DFT results

We ran revTPSS on a sheet of Bi3Sb2AsSe3Te6 (remark: doubtful: it includes the strain energy of another functional's geometry) and found that its alloy formation energy referenced to the corresponding BiSbSeTe2 and BiAsSeTe2 sheets is 8.920 meV/atom.